Relaxed structures from a DFT study of F on P's site in InAlP2 (P-4m2)

They can include metastable forms and reference structures, such as a clean host or a free molecule. Learned potentials proposed many of the starting structures, and made any amorphous part.

A periodic cell (Al12FIn12P23, charge +2), relaxed in r2SCAN with forces of up to 0.34 eV/Å left:
48
Lattice="-4.0164 -8.0328 -5.6938 4.0164 -8.0328 5.6938 -8.0328 4.0164 5.6938" pbc="T T T"
Al -6.078 -6.031 -2.963
P -2.086 -12.052 -1.585
P -5.998 -8.003 -1.622
P -6.001 -4.058 -1.62
P -2.011 -8.055 -1.536
P -2.007 -4.012 -1.535
In -7.998 -8.023 -0.042
In -4.051 -8.014 0
In -7.982 -4.076 -0.023
In -4.048 -4.047 0.006
F -0.768 -14.063 1.509
P -4.039 -10.033 1.531
P -8.01 -6.045 1.546
P -7.927 -2.027 1.495
P -4 -2.017 1.522
P -0.024 -10.082 1.593
P -4.029 -6.034 1.558
P -0.017 -6.023 1.555
P 0.002 -1.964 1.578
Al -6.04 -10.031 2.817
Al -10.004 -6.011 2.813
Al -2.027 -6.026 2.848
Al -2.031 -2.004 2.846
Al -2.064 -10.049 2.855
Al -6.022 -6.026 2.859
Al -5.96 -2.014 2.859
Al -9.541 -2.021 3.142
P -2.035 -8.038 4.123
P 1.937 -8.019 4.11
P -6.029 -4.024 4.147
P -2.037 -4.011 4.115
P -6.015 0.005 4.138
P -6.005 -12.012 4.154
P -6.019 -8.061 4.167
In -8.097 -7.826 5.526
In -4.004 -7.997 5.711
In -0.062 -8.034 5.698
In -8.002 -4.028 5.729
In -4.021 -4.006 5.689
In -0.069 -4.003 5.689
In -7.991 0.01 5.72
P -0.072 -6.012 7.216
P -4.014 -1.99 7.221
P -4.024 -6.004 7.251
Al -6.011 -6.041 8.523
Al -6.018 -2.001 8.493
Al -2.031 -6.022 8.552
In -4.067 -4.21 11.217

A periodic cell (Al12FIn12P23), relaxed in r2SCAN with forces of up to 0.10 eV/Å left:
48
Lattice="-4.0164 -8.0328 -5.6938 4.0164 -8.0328 5.6938 -8.0328 4.0164 5.6938" pbc="T T T"
F -4.013 -6 -3.01
Al -5.886 -6.014 -2.665
Al -2.133 -6.009 -2.657
P -2.019 -12.058 -1.674
P -6.008 -8.054 -1.509
P -2.02 -8.071 -1.531
P -6.022 -3.979 -1.487
P -2.029 -3.957 -1.513
In -3.952 -12.076 -0.045
In -4.002 -8.06 0.043
In -8.102 -3.992 -0.01
In -4.019 -3.972 0.068
P 0.029 -10.296 1.448
P -0.029 -6.028 1.445
P -3.953 -10.085 1.528
P -8.057 -6.012 1.514
P -0.03 -1.759 1.461
P -4.016 -6.028 1.555
P -8.217 -1.991 1.571
P -4.067 -1.964 1.589
Al -5.979 -10.054 2.766
Al -1.938 -10.078 2.815
Al -10.08 -5.995 2.78
Al -6.051 -6.034 2.816
Al -1.989 -6.036 2.82
Al -6.132 -1.999 2.839
Al -2 -1.976 2.821
P 1.987 -8.045 4.026
P -6.025 -12.04 4.065
P -6.018 -8.062 4.064
P -1.972 -8.056 4.111
P -6.036 -4.026 4.103
P -1.96 -4.013 4.093
P -6.043 0.023 4.105
In -8.061 -11.607 5.587
In -8.045 -8.491 5.582
In -4.026 -8.055 5.633
In -3.991 -4.015 5.625
In 0.05 -8.029 5.668
In -8.015 -4.14 5.688
In -4.047 0.001 5.674
In -8.026 0.126 5.695
P -3.956 -6.036 7.175
P -4.008 -2.02 7.191
P 0.189 -6.026 7.258
Al -6.067 -2.02 8.438
Al -5.997 -6.056 8.455
Al -1.933 -6.018 8.485

A periodic cell (Al12FIn12P23, charge -2), relaxed in r2SCAN with forces of up to 0.40 eV/Å left:
48
Lattice="-4.0164 -8.0328 -5.6938 4.0164 -8.0328 5.6938 -8.0328 4.0164 5.6938" pbc="T T T"
Al -5.793 -5.765 -3.115
F -3.687 -6.067 -2.878
Al -1.933 -6.052 -2.569
P -5.969 -7.882 -1.721
P -2.054 -12.103 -1.642
P -1.917 -8.137 -1.479
P -6.024 -3.96 -1.545
P -1.945 -3.961 -1.466
In -7.962 -8.013 -0.12
In -4.029 -8.046 -0.07
In -8.063 -4.033 -0.044
In -4.027 -3.995 0.01
In -0.451 -12.737 0.313
P 0.026 -10.282 1.488
P -4.008 -10.049 1.48
P -4.053 -6.051 1.528
P -8.031 -6.049 1.505
P -0.017 -6.042 1.479
P -4.049 -1.97 1.53
P 0.039 -1.787 1.484
P -8.142 -2.022 1.557
Al -6.005 -10.055 2.803
Al -1.972 -10.044 2.785
Al -10.033 -6.052 2.816
Al -2.023 -6.02 2.791
Al -6.081 -2.035 2.818
Al -1.984 -1.911 2.772
Al -6.059 -6.137 2.867
P -5.963 -12.125 3.989
P -2.024 -3.967 4.037
P 2.01 -8.061 4.056
P -2.048 -8.029 4.089
P -6.029 -4.066 4.09
P -6.025 -0.018 4.098
P -6.224 -8.129 4.2
In -7.932 -11.617 5.566
In -4.127 -8.063 5.609
In 0.003 -8.017 5.609
In -0.031 -4.053 5.624
In -4.007 -4.025 5.634
In -7.962 0.117 5.749
In -7.953 -4.173 5.754
P -4.033 -6.051 7.177
P 0.006 -6.045 7.182
P -4.008 -2.001 7.163
Al -1.995 -6.084 8.421
Al -6.038 -6.052 8.49
Al -6.052 -2.038 8.466

A periodic cell (Al12FIn12P23, charge -1, atomic moments summing to 0.4 μB), relaxed in r2SCAN with forces of up to 0.18 eV/Å left:
48
Lattice="-4.0164 -8.0328 -5.6938 4.0164 -8.0328 5.6938 -8.0328 4.0164 5.6938" pbc="T T T"
F -3.716 -6.057 -2.988
Al -5.805 -5.882 -3.015
Al -1.967 -6.044 -2.59
P -2.051 -12.08 -1.653
P -5.973 -7.932 -1.672
P -6.013 -3.994 -1.556
P -1.946 -8.119 -1.486
P -1.963 -3.969 -1.47
In -4.024 -8.052 -0.034
In -8.062 -4.028 -0.043
In -4.029 -3.998 0.024
In -0.23 -12.642 0.106
P 0.014 -10.301 1.487
P -4.006 -10.063 1.496
P -8.037 -6.038 1.505
P -4.049 -6.049 1.54
P -0.027 -6.043 1.465
P -4.056 -1.973 1.541
P 0.012 -1.777 1.482
P -8.148 -2.022 1.559
Al -6.009 -10.055 2.794
Al -1.981 -10.064 2.795
Al -10.043 -6.024 2.802
Al -2.019 -6.027 2.799
Al -6.088 -2.023 2.825
Al -1.997 -1.94 2.787
Al -6.064 -6.096 2.855
P -6.004 -12.083 4.039
P 1.973 -8.057 4.033
P -2.039 -8.044 4.091
P -6.032 -4.052 4.101
P -2.007 -3.986 4.057
P -6.022 -0.004 4.102
P -6.155 -8.108 4.166
In -8.033 -11.654 5.571
In -4.09 -8.063 5.631
In -0.007 -8.02 5.631
In -0.008 -4.052 5.633
In -4.003 -4.022 5.635
In -3.966 0.015 5.6
In -7.973 -4.174 5.738
In -7.973 0.118 5.733
P -4.014 -6.045 7.181
P 0.052 -6.037 7.207
P -4.012 -2.004 7.172
Al -6.027 -6.072 8.486
Al -1.984 -6.054 8.456
Al -6.065 -2.025 8.451

A periodic cell (Al12FIn12P23, charge +2), relaxed in r2SCAN with forces of up to 0.33 eV/Å left:
48
Lattice="-4.0164 -8.0328 -5.6938 4.0164 -8.0328 5.6938 -8.0328 4.0164 5.6938" pbc="T T T"
Al -6.097 -5.976 -2.938
P -2.114 -12.075 -1.567
P -6.016 -7.981 -1.627
P -6.042 -4.033 -1.573
P -2.044 -8.075 -1.526
P -2.046 -4.026 -1.517
In -0.116 -11.918 -0.096
In -0.005 -8.07 0.045
In -4.08 -8.021 0.015
In -8.02 -4.082 0.017
In -4.078 -4.056 0.036
In 0.012 -4.035 0.034
P -4.07 -10.037 1.548
P -7.969 -2.033 1.52
P -4.027 -2.022 1.541
F -0.761 -13.869 1.566
P -0.065 -10.1 1.608
P -8.038 -6.065 1.561
P -4.061 -6.049 1.583
P -0.045 -6.044 1.565
P -0.022 -1.99 1.586
Al 1.983 -10.079 2.832
Al -6.072 -10.043 2.831
Al -10.029 -6.039 2.83
Al -2.098 -10.041 2.879
Al -6.057 -6.052 2.885
Al -2.053 -6.025 2.863
Al -5.992 -2.033 2.872
Al -2.056 -1.995 2.857
Al -9.593 -2.034 3.157
P -6.004 -12.043 4.141
P -2.062 -8.032 4.145
P 1.913 -8.041 4.11
P -2.066 -4.007 4.126
P -6.043 -0.013 4.144
P -6.07 -8.087 4.2
P -6.062 -4.042 4.161
In -8.081 3.713 5.459
In -4.039 -8.013 5.721
In -0.077 -8.046 5.708
In -4.051 -4.023 5.7
In -0.099 -4.006 5.7
In -4.003 -0.001 5.651
P -0.08 -6.021 7.219
P -4.039 -2.002 7.223
P -4.052 -6.021 7.263
Al -2.043 -6.049 8.543
Al -6.042 -2.015 8.497

A periodic cell (Al12FIn12P23, charge +2), relaxed in r2SCAN with forces of up to 0.40 eV/Å left:
48
Lattice="-4.0164 -8.0328 -5.6938 4.0164 -8.0328 5.6938 -8.0328 4.0164 5.6938" pbc="T T T"
Al -6.06 -5.961 -2.943
P -5.967 -7.966 -1.627
P -5.994 -4.03 -1.563
P -2.069 -12.066 -1.547
P -1.992 -8.069 -1.504
P -1.993 -4.027 -1.499
In -0.088 -11.949 -0.046
In -7.967 -8.024 -0.03
In -4.037 -8.013 0.023
In -7.972 -4.083 0.029
In -4.032 -4.059 0.05
In 0.048 -8.075 0.067
F -0.76 -13.836 1.505
P -7.911 -2.031 1.532
P -3.979 -2.017 1.549
P -0.02 -10.099 1.632
P -4.026 -10.029 1.557
P -7.987 -6.062 1.578
P -4.022 -6.049 1.603
P -0.003 -6.045 1.584
P 0.033 -1.983 1.606
Al -6.025 -10.038 2.847
Al -2.055 -10.034 2.893
Al -6.016 -6.054 2.914
Al -9.974 -6.032 2.853
Al -2.013 -6.017 2.88
Al -5.939 -2.03 2.886
Al -2.008 -1.987 2.865
Al -9.519 -2.034 3.182
P 1.957 -8.033 4.127
P -2.028 -3.995 4.138
P -5.962 -12.036 4.161
P -6.039 -8.093 4.229
P -2.025 -8.025 4.158
P -6.013 -4.037 4.179
P -5.993 -0.01 4.162
In -8.04 3.728 5.484
In -3.999 -8.008 5.738
In -0.038 -8.037 5.72
In -4.006 -4.016 5.721
In -0.062 -3.999 5.709
In -7.968 -0.015 5.75
P -0.048 -6.012 7.233
P -3.994 -1.992 7.241
P -4.01 -6.017 7.282
Al -6.003 -6.059 8.548
Al -6.001 -2.004 8.517
Al -2.006 -6.045 8.564

A periodic cell (Al12FIn12P23, charge +1, atomic moments summing to 0.4 μB), relaxed in r2SCAN with forces of up to 0.58 eV/Å left:
48
Lattice="-4.0164 -8.0328 -5.6938 4.0164 -8.0328 5.6938 -8.0328 4.0164 5.6938" pbc="T T T"
Al -6.183 -6.053 -2.852
P -2.022 -12.105 -1.554
P -6.034 -8.052 -1.58
P -6.032 -4.063 -1.57
P -2.014 -8.081 -1.549
P -2.019 -4.04 -1.544
In -4.045 -8.047 -0.004
In -8.029 -4.087 -0.011
In -4.046 -4.074 0.011
P -0.014 -10.182 1.55
P -4.018 -10.074 1.515
P -0.009 -6.06 1.533
P -7.94 -2.042 1.497
P -3.997 -2.044 1.532
P 0.014 -1.937 1.546
P -8.025 -6.069 1.552
P -4.024 -6.066 1.559
F -0.835 -14.05 1.671
Al -6.012 -10.074 2.813
Al -2.034 -10.09 2.835
Al -10.019 -6.069 2.837
Al -2.008 -6.058 2.836
Al -2.004 -2.028 2.833
Al -6.03 -6.065 2.856
Al -5.973 -2.045 2.858
Al -9.647 -2.043 3.057
P -6.005 -12.065 4.122
P -6.011 -8.093 4.133
P -2.004 -8.074 4.108
P 1.997 -8.053 4.14
P -6.025 -4.058 4.138
P -2.014 -4.042 4.11
P -6.031 -0.03 4.14
In -8.017 -11.96 5.667
In -8.029 -8.196 5.678
In -0.021 -8.068 5.683
In -3.999 -8.038 5.668
In -8.009 -4.099 5.719
In -0.028 -4.053 5.675
In -4.009 -4.042 5.682
In -8.013 0.01 5.719
In -4.016 -0.037 5.686
P -4.045 -6.052 7.233
P -0.103 -6.055 7.221
P -4.014 -2.041 7.233
Al -6.029 -6.054 8.528
Al -2.066 -6.061 8.545
Al -6.029 -2.046 8.516

A periodic cell (Al12FIn12P23, charge +1, atomic moments summing to 0.4 μB), relaxed in r2SCAN with forces of up to 0.51 eV/Å left:
48
Lattice="-4.0164 -8.0328 -5.6938 4.0164 -8.0328 5.6938 -8.0328 4.0164 5.6938" pbc="T T T"
F -3.297 -6.025 -3.839
Al -2.002 -10.023 -2.831
Al -6.389 -6.027 -2.628
P -2.047 -12.063 -1.568
P -6.016 -8.042 -1.535
P -1.997 -8.039 -1.52
P -6.015 -4.013 -1.532
P -2 -4.017 -1.511
In -0.03 -15.935 -0.014
In -0.034 -12.187 -0.01
In 0.011 -8.086 0.038
In -8.047 -8.04 0.043
In -3.998 -8.013 0.03
In -8.039 -4.019 0.048
In -4.002 -4.042 0.047
In 0.012 -3.972 0.037
P -0.022 -6.029 1.545
P -0.015 -10.157 1.564
P -4.03 -10.041 1.552
P -8.027 -6.03 1.581
P -4.029 -6.037 1.596
P -7.972 -2.005 1.571
P -4.018 -2.01 1.566
P 0.004 -1.897 1.561
Al -2.031 -10.047 2.84
Al 1.979 -6.03 2.831
Al -2.012 -2.006 2.839
Al 1.994 -10.068 2.866
Al -6.026 -10.036 2.854
Al -6.036 -6.037 2.893
Al -2.008 -6.029 2.865
Al -9.918 -2.011 2.918
Al -6.001 -2.015 2.891
P -2.019 -8.047 4.139
P 1.965 -8.028 4.132
P -2.019 -4.008 4.136
P -6.018 -12.022 4.17
P -6.025 -8.064 4.181
P -6.027 -4.029 4.171
P -6.02 0.005 4.169
In -0.026 -8.058 5.698
In -4.005 -8.034 5.717
In -4.014 -4.019 5.707
In -0.021 -3.99 5.684
P -0.097 -6.015 7.223
P -4.045 -6.024 7.26
P -4.021 -2.019 7.264
Al -2.077 -6.02 8.586

A periodic cell (Al12FIn12P23, charge -1, atomic moments summing to 0.4 μB), relaxed in r2SCAN with forces of up to 0.53 eV/Å left:
48
Lattice="-4.0164 -8.0328 -5.6938 4.0164 -8.0328 5.6938 -8.0328 4.0164 5.6938" pbc="T T T"
F -3.231 -6.098 -3.526
Al -6.111 -5.954 -3.017
P -6.013 -7.966 -1.652
P -2.074 -12.083 -1.635
P -6.064 -4.042 -1.576
P -1.935 -8.114 -1.474
P -1.957 -4.016 -1.473
In -0.08 -15.64 -0.072
In -7.993 -8.039 -0.035
In -4.03 -8.044 -0.045
In -8.063 -4.051 -0.012
In -4.047 -4.053 -0.017
In -0.204 -12.678 0.084
In 0.048 -8.228 0.072
P -0.032 -10.363 1.496
P -4.046 -10.072 1.488
P -8.037 -6.05 1.546
P -4.067 -6.063 1.542
P -0.041 -6.064 1.477
P -7.965 -2.033 1.549
P -4.016 -2.016 1.514
P 0.013 -1.775 1.488
Al -6.026 -10.071 2.828
Al -2.03 -10.099 2.789
Al 1.952 -10.128 2.813
Al 1.941 -6.058 2.788
Al -10.055 -6.023 2.823
Al -2.036 -6.045 2.796
Al -1.991 -1.963 2.782
Al -6.059 -6.102 2.884
Al -5.99 -2.04 2.852
Al -9.784 -2.049 3.054
P 1.926 -8.086 4.046
P -6.044 -12.077 4.112
P -2.066 -8.07 4.07
P -6.028 -4.065 4.139
P -2.047 -4.003 4.054
P -6.016 -0.021 4.139
P -6.134 -8.116 4.186
In -0.058 -8.056 5.625
In -0.051 -4.043 5.615
In -4.072 -8.072 5.653
In -4.013 -4.04 5.678
In -7.985 0.104 5.755
P -4.069 -6.064 7.216
P -0.134 -6.043 7.171
P -4.032 -2.027 7.22
Al -2.077 -6.053 8.526

A periodic cell (Al12FIn12P23, charge -1, atomic moments summing to 0.4 μB), relaxed in r2SCAN with forces of up to 0.49 eV/Å left:
48
Lattice="-4.0164 -8.0328 -5.6938 4.0164 -8.0328 5.6938 -8.0328 4.0164 5.6938" pbc="T T T"
F -3.427 -6.022 -3.358
Al -6.098 -5.914 -3.031
Al -2.057 -9.962 -2.894
P -2.098 -12.011 -1.662
P -6.044 -7.911 -1.658
P -6.083 -3.984 -1.604
P -1.965 -8.047 -1.489
P -1.984 -3.926 -1.486
In -0.106 -15.532 -0.083
In -8.032 -7.97 -0.06
In -4.059 -7.98 -0.062
In -0.184 -12.569 -0.001
In 0.022 -8.154 0.049
In -8.093 -3.978 -0.048
In -4.076 -3.97 -0.037
In 0.018 -3.827 0.045
P -0.05 -10.292 1.47
P -4.067 -10.008 1.465
P -8.075 -5.976 1.515
P -4.09 -5.987 1.511
P -0.068 -5.99 1.456
P -8.061 -1.959 1.53
P -4.068 -1.944 1.502
P -0.026 -1.687 1.469
Al -6.049 -10.002 2.794
Al -2.051 -10.041 2.764
Al 1.931 -10.047 2.791
Al -6.085 -6.015 2.837
Al -2.065 -5.98 2.774
Al 1.916 -5.989 2.764
Al -6.061 -1.962 2.825
Al -2.031 -1.897 2.766
Al -9.886 -1.97 3.055
P -2.087 -8.009 4.047
P 1.907 -8.007 4.034
P -2.065 -3.941 4.035
P -6.079 -12.003 4.084
P -6.137 -8.028 4.126
P -6.063 -3.988 4.109
P -6.057 0.057 4.114
In -4.098 -7.999 5.625
In -0.082 -7.984 5.609
In -4.043 -3.967 5.643
In -0.067 -3.984 5.601
P -4.096 -5.989 7.185
P -0.142 -5.978 7.163
P -4.06 -1.958 7.193
Al -2.103 -5.978 8.495

A periodic cell (Al12FIn12P23, charge -2), relaxed in r2SCAN with forces of up to 0.49 eV/Å left:
48
Lattice="-4.0164 -8.0328 -5.6938 4.0164 -8.0328 5.6938 -8.0328 4.0164 5.6938" pbc="T T T"
F -3.028 -6.1 -3.638
Al -6.084 -5.761 -3.097
P -5.962 -7.849 -1.707
P -2.049 -12.097 -1.598
P -1.897 -8.104 -1.473
P -6.064 -3.957 -1.522
P -1.937 -4.007 -1.471
In -7.929 -8.002 -0.053
In -4.006 -7.999 -0.059
In -8.044 -4.022 0.032
In -4.025 -4.024 -0.005
In -0.487 -12.872 0.404
P -0.034 -10.353 1.48
P -4.031 -10.024 1.486
P -0.014 -6.04 1.487
P -3.956 -1.981 1.517
P 0.074 -1.766 1.482
P -7.997 -6.039 1.568
P -4.049 -6.034 1.559
P -7.877 -1.997 1.567
Al 1.933 -10.128 2.783
Al -2.003 -10.041 2.797
Al -10.017 -6.044 2.848
Al -2.01 -5.997 2.803
Al 1.971 -6.045 2.802
Al -1.931 -1.888 2.776
Al -6 -10.036 2.859
Al -6.029 -6.137 2.936
Al -5.918 -2.033 2.866
Al -9.681 -2.039 3.07
P 1.936 -8.109 4.009
P -2.036 -3.939 4.048
P -5.953 -12.103 4.066
P -2.049 -8.015 4.082
P -6 -4.059 4.148
P -5.978 -0.014 4.151
P -6.203 -8.128 4.267
In -8.03 -11.637 5.499
In -4.086 -8.051 5.633
In -0.02 -8.034 5.609
In -0.05 -4.012 5.618
In -3.991 -4.02 5.694
In -7.957 -4.199 5.788
In -7.96 0.119 5.761
P -4.061 -6.053 7.223
P -0.141 -6.031 7.152
P -4 -1.998 7.222
Al -2.055 -6.07 8.503

A periodic cell (Al12FIn12P23, charge -2), relaxed in r2SCAN with forces of up to 0.51 eV/Å left:
48
Lattice="-4.0164 -8.0328 -5.6938 4.0164 -8.0328 5.6938 -8.0328 4.0164 5.6938" pbc="T T T"
F -3.385 -6.036 -3.175
Al -6.102 -5.74 -3.088
Al -1.999 -10.046 -2.818
P -5.995 -7.834 -1.705
P -2.056 -12.085 -1.58
P -6.086 -3.94 -1.505
P -1.9 -8.106 -1.431
P -1.936 -3.953 -1.412
In -7.969 -7.986 -0.068
In -4.034 -7.99 -0.061
In -8.09 -4.005 0.023
In -4.048 -3.99 0.011
In 0.079 -8.213 0.118
In 0.067 -3.881 0.114
In -0.534 -12.826 0.46
P -0.027 -10.327 1.536
P -4.048 -10.012 1.488
P -0.022 -6.038 1.514
P -4.038 -1.953 1.539
P 0.05 -1.756 1.524
P -8.037 -6.023 1.556
P -4.07 -6.019 1.552
P -8.043 -1.981 1.579
Al 1.941 -10.081 2.836
Al -6.025 -10.017 2.845
Al -2.027 -10.028 2.811
Al -2.036 -5.988 2.807
Al 1.965 -6.03 2.82
Al -1.987 -1.872 2.784
Al -6.058 -6.121 2.911
Al -6.035 -2.01 2.859
Al -9.816 -2.009 3.149
P -2.057 -3.927 4.046
P -5.993 -12.084 4.05
P 1.963 -8.06 4.075
P -2.078 -8 4.095
P -6.037 -4.045 4.134
P -6.031 0.005 4.15
P -6.234 -8.102 4.24
In -7.995 -11.605 5.583
In -4.137 -8.032 5.629
In -0.043 -8.009 5.62
In -0.071 -4.002 5.622
In -4.02 -4.003 5.675
P -4.094 -6.03 7.217
P -0.171 -6.014 7.165
P -4.026 -1.983 7.205
Al -2.095 -6.051 8.494

A periodic cell (Al12FIn12P23, charge -1, atomic moments summing to 0.4 μB), relaxed in r2SCAN with forces of up to 0.54 eV/Å left:
48
Lattice="-4.0164 -8.0328 -5.6938 4.0164 -8.0328 5.6938 -8.0328 4.0164 5.6938" pbc="T T T"
F -3.061 -6.088 -3.681
Al -6.086 -5.883 -3.043
P -5.973 -7.916 -1.676
P -2.052 -12.07 -1.618
P -6.043 -4.001 -1.564
P -1.915 -8.091 -1.48
P -1.94 -4.013 -1.479
In -0.058 -15.681 -0.08
In -7.952 -8.01 -0.042
In -4.007 -8.01 -0.044
In -8.036 -4.029 0.006
In -4.024 -4.037 -0.007
In -0.256 -12.702 0.194
P -0.022 -10.329 1.511
P -4.031 -10.036 1.496
P -0.019 -6.048 1.487
P -3.97 -1.994 1.514
P 0.048 -1.784 1.492
P -8.008 -6.034 1.556
P -4.053 -6.042 1.561
P -7.883 -2.015 1.557
Al -2.014 -10.055 2.804
Al 1.966 -10.115 2.815
Al -6.01 -10.042 2.847
Al -10.022 -6.017 2.835
Al -2.015 -6.013 2.804
Al 1.967 -6.035 2.793
Al -1.954 -1.933 2.784
Al -6.045 -6.103 2.915
Al -5.928 -2.026 2.865
Al -9.708 -2.037 3.04
P 1.94 -8.073 4.041
P -6.014 -12.059 4.12
P -2.055 -8.03 4.084
P -2.032 -3.969 4.06
P -5.982 -0.002 4.146
P -6.154 -8.115 4.24
P -6.002 -4.053 4.151
In -0.039 -8.033 5.626
In -0.039 -4.008 5.617
In -4.063 -8.055 5.664
In -3.991 -4.02 5.693
In -7.964 0.104 5.75
In -7.967 -4.19 5.769
P -4.047 -6.046 7.229
P -0.115 -6.017 7.168
P -4.004 -1.999 7.222
Al -2.052 -6.036 8.533

A periodic cell (Al12FIn12P23, charge +2), relaxed in r2SCAN with forces of up to 0.10 eV/Å left:
48
Lattice="-4.0164 -8.0328 -5.6938 4.0164 -8.0328 5.6938 -8.0328 4.0164 5.6938" pbc="T T T"
F -4.024 -6.013 -3.356
Al -5.856 -6.02 -2.719
Al -2.174 -6.023 -2.738
P -2.082 -12.047 -1.635
P -2.062 -8.054 -1.555
P -2.051 -3.992 -1.551
P -5.984 -8.042 -1.533
P -5.981 -4.003 -1.51
In -4.016 -12.05 0.022
In -8.017 -4.014 0.029
In -4.016 -8.059 0.056
In -4.003 -3.978 0.068
P -0.006 -10.061 1.547
P -8.036 -6.035 1.535
P -0.018 -6.024 1.54
P -0.045 -1.985 1.54
P -3.991 -10.06 1.573
P -3.995 -6.023 1.554
P -8.208 -2.008 1.575
P -4.077 -1.984 1.597
Al -6.027 -10.038 2.791
Al -10.054 -5.995 2.784
Al -6.011 -6.004 2.806
Al -2.009 -10.049 2.88
Al -2.01 -6.029 2.87
Al -6.13 -2.007 2.852
Al -2.059 -2.002 2.866
P -5.935 -12.05 4.071
P -5.963 -8.039 4.094
P 1.956 -8.043 4.054
P -6.047 -4.023 4.126
P -1.991 -4.016 4.142
P -6.032 0.011 4.117
P -1.985 -8.04 4.16
In -8.046 -7.649 5.352
In -3.993 -8.044 5.716
In 0.019 -8.045 5.717
In -8.049 -3.987 5.666
In -4.02 -4.019 5.657
In -8.039 -0.025 5.665
In -4.022 0.007 5.66
P -3.943 -6.017 7.224
P 0.208 -6.028 7.247
P -4.002 -2.007 7.202
Al -5.981 -6.06 8.469
Al -1.885 -6.05 8.481
Al -6.004 -2.009 8.458
In -4 -4.418 11.026

A periodic cell (Al12FIn12P23, charge -2), relaxed in r2SCAN with forces of up to 0.48 eV/Å left:
48
Lattice="-4.0164 -8.0328 -5.6938 4.0164 -8.0328 5.6938 -8.0328 4.0164 5.6938" pbc="T T T"
Al -5.803 -5.767 -3.115
F -3.664 -6.08 -2.935
Al -1.925 -6.055 -2.57
P -5.965 -7.876 -1.718
P -2.057 -12.101 -1.642
P -1.918 -8.137 -1.476
P -6.02 -3.964 -1.542
P -1.948 -3.965 -1.467
In -7.96 -8.013 -0.117
In -4.027 -8.044 -0.063
In -8.062 -4.031 -0.042
In -4.025 -3.997 0.015
In -0.462 -12.743 0.319
P 0.021 -10.286 1.485
P -4.009 -10.048 1.484
P -4.052 -6.05 1.533
P -8.03 -6.047 1.506
P -0.018 -6.04 1.476
P -4.044 -1.969 1.531
P 0.039 -1.783 1.482
P -8.133 -2.021 1.56
Al -6.005 -10.053 2.808
Al -1.972 -10.045 2.787
Al -10.033 -6.051 2.816
Al -2.022 -6.018 2.792
Al -6.075 -2.033 2.82
Al -1.98 -1.907 2.773
Al -6.06 -6.135 2.871
P -5.963 -12.125 3.994
P 2.002 -8.065 4.048
P -2.024 -3.964 4.038
P -2.047 -8.029 4.089
P -6.03 -4.063 4.093
P -6.024 -0.018 4.103
P -6.221 -8.126 4.201
In -7.943 -11.614 5.557
In -4.125 -8.064 5.609
In 0.003 -8.018 5.61
In -0.033 -4.051 5.626
In -4.007 -4.024 5.636
In -7.965 0.12 5.748
In -7.954 -4.173 5.755
P -4.035 -6.051 7.176
P -0.001 -6.045 7.184
P -4.007 -2.001 7.165
Al -2.001 -6.085 8.425
Al -6.043 -6.057 8.486
Al -6.055 -2.036 8.465

A periodic cell (Al24FIn24P47, charge +2), relaxed in r2SCAN with forces of up to 0.30 eV/Å left:
96
Lattice="0 8.0328 11.3876 8.0328 -12.0491 0 8.0328 12.0491 0" pbc="T T T"
In 8.04 -4.022 0
In 4.061 -0.044 0.007
In 8.035 -0.013 -0.001
In 11.987 -0.008 0.015
In 8.027 4.023 0.002
In 11.984 4.017 0.02
In 4.057 4.058 0.01
In 8.033 8.035 0.002
P 4.114 2.007 1.516
P 8.056 2.004 1.538
P 11.998 2.002 1.538
F 15.317 2.001 1.543
P 8.038 -6.069 1.591
P 4.035 -2.024 1.554
P 8.04 -2.027 1.551
P 12.045 -2.01 1.553
P 4.038 6.038 1.554
P 8.038 6.036 1.552
P 12.041 6.022 1.553
P 8.039 10.082 1.589
Al 14.017 2.004 2.749
Al 10.084 -6.022 2.843
Al 10.082 10.036 2.847
Al 5.995 -6.039 2.86
Al 6.038 -2.022 2.851
Al 10.041 -2.017 2.851
Al 6.099 2.007 2.867
Al 10.027 2.003 2.863
Al 6.039 6.034 2.855
Al 10.037 6.026 2.855
Al 5.999 10.051 2.861
Al 2.503 2.012 3.163
P 6.025 -4.028 4.138
P 10.041 -4.029 4.142
P 6.037 -0.009 4.141
P 10.046 -0.01 4.143
P 14.084 0.035 4.097
P 6.038 4.021 4.146
P 10.039 4.013 4.143
P 14.084 3.976 4.096
P 6.028 8.041 4.14
P 10.034 8.039 4.141
P 2.004 -0.008 4.163
P 2.009 4.033 4.173
In 8.03 -4.03 5.684
In 4.058 -0.01 5.723
In 8.047 0 5.695
In 12.066 0.023 5.67
In 4.062 4.038 5.736
In 8.046 4.013 5.708
In 12.061 3.988 5.664
In 16.034 4.004 5.714
In 4.021 8.037 5.687
In 8.029 8.034 5.697
In 12.045 8.015 5.683
In 8.002 12.072 5.716
P 8.031 -6.024 7.245
P 8.034 -2.019 7.232
P 12.049 2.005 7.246
P 8.034 6.023 7.24
P 12.044 5.998 7.218
P 8.024 10.046 7.235
P 12.036 10.024 7.236
P 4.021 10.054 7.221
P 4.01 2.008 7.25
P 8.036 1.996 7.254
P 4.016 6.047 7.262
P 8.029 14.066 7.26
Al 6.022 -2.013 8.498
Al 10.042 -2.006 8.502
Al 6.021 2.022 8.531
Al 10.043 2.011 8.54
Al 2.001 6.017 8.542
Al 6.037 6.021 8.544
Al 10.039 6.008 8.529
Al 14.038 6 8.514
Al 6.018 10.043 8.531
Al 10.024 10.041 8.536
Al 6.017 14.061 8.546
Al 10.034 14.064 8.55
P 5.947 -0.022 9.818
P 2.011 4.024 9.846
P 6.031 4.011 9.841
P 10.047 4.006 9.842
P 14.061 4.021 9.84
P 6.035 8.033 9.826
P 10.027 8.022 9.815
P 13.98 8.041 9.808
P 6.029 12.049 9.829
P 10.022 12.051 9.825
P 10.071 -0.033 9.852
P 2.038 8.063 9.851
In 7.983 0.22 11.21
In 7.981 19.859 11.208
In 4.023 4.005 11.386
In 12.054 4.028 11.385
